{"compound": "ordered In0.125Al0.875N", "space_group": "Cm, monoclinic", "system": "lead incorporated on the aluminum sublattice, ordered-alloy cell, site 2a, N coordination number 4, mean interatomic distance to these N atoms 1.91 Å", "method": "DD-RSH-CAM", "distance from the Pb atom to its nearest neighbour, N (charge +1) [Å]": 2.11, "displacement of the Pb atom from the lattice site (charge +1) [Å]": 0.01, "distance from the Pb atom to its nearest neighbour, N (charge 0) [Å]": 2.21, "displacement of the Pb atom from the lattice site (charge 0) [Å]": 0.06, "distance from the Pb atom to its nearest neighbour, N (charge -1) [Å]": 2.26, "displacement of the Pb atom from the lattice site (charge -1) [Å]": 0.14}